* near-interface N_O in an a-Al2O3/a-InGaZnO4 stack, within non-crystalline InGaZnO4, 2.5 Å from interface no. 1: HSE06 (remark: one site in one model; a metastable level; the glass itself may hold the carrier; includes a wider rearrangement of the stack; this method missed its lab check) transition level above valence band of amorphous InGaZnO4 (+1/0) 2.11 eV
* substrate-free brookite-type TiO2 film ((001) orientation, 7 cation layers), indices in the a, b, c = 9.2, 5.4, 5.1 Å setting, adsorbate-free: r2SCAN+rVV10 (remark: not checked against measurements) effective coordination number in cation layer 1 (counted from the surface, mean of both faces) 4.2, effective coordination number in cation layer 2 (counted from the surface, mean of both faces) 5.1, effective coordination number in cation layer 3 (counted from the surface, mean of both faces) 5.7, effective coordination number in cation layer 4 (counted from the surface, mean of both faces) 5.7
* gas-phase reaction SnCl2(OH2) → SnCl2 + H2O: PBE0-D3(BJ) (remark: not checked against measurements) bond dissociation enthalpy at 298 K 63.6 kJ/mol, reaction entropy at 298 K and 1 bar 133 J/(mol K)
* a-InGaZnO (In:Ga:Zn = 4:1:1), O atom (bonded to 2 In and 1 Ga; to 3 In and 1 Ga without the defect; 2.66 Å from the defect) at an O vacancy holding one H (charge -1; as H on metal; the missing O was bonded to 2 In, 1 Ga and 1 Zn; nearest metals Zn at 1.8 Å, In at 1.8 Å, Zn at 2.5 Å, In at 2.7 Å and In at 3.5 Å): r²SCAN (remark: such values missed their lab check; a learned potential made the glass; it may ionize in a larger cell; metals trap two of the electrons, and in HSE06 such forms are almost never as stable as charge +1) quadrupole coupling C_Q of ¹⁷O 3.66 MHz, field-gradient asymmetry η 0.29
* gaseous Co(O2CH)2⁺, triplet, cation of: bis(formato)cobalt: ωB97X-D3(BJ) Co-O distance (center to ligand) 1.872 Å, smallest O-Co-O angle 69 degrees, largest O-Co-O angle 180 degrees
* selenium adatom on free-standing single-layer 1T-HfSe2: r2SCAN+rVV10 (remark: depends on the cell's size; not checked against measurements) binding energy of the free neutral atom to the sheet (positive if bound) 1.66 eV
* amorphous SiO2 surface with a Si-CH3 density of 4.1 nm⁻², (dimethylamino)trimethylsilane adsorbed, surface cell area 1.45 nm², p = 10 Pa: transition-state theory on ωB97M-V//r2SCAN+rVV10 (remark: not checked against measurements; one patch of a glass that a learned potential made; the slab may have a lower form) log10 of the equilibrium fractional coverage by the intact molecule, ignoring reactions (250 °C) -7.3
* gaseous ZrCl2(NEt2), name: dichloro(diethylamido)zirconium: PBE0-D3(BJ)//ωB97X-D3(BJ) (remark: not checked against measurements) vertical ionization energy 6.80 eV, adiabatic ionization energy (the cation is rearranged) 6.44 eV, vertical electron affinity 0.57 eV, adiabatic electron affinity 0.65 eV, anion vertical detachment energy 0.72 eV